Within DFT-r2SCAN, NaLaScSbO₆ in Pc is found to have a ΔHf of -2.83 eV/atom.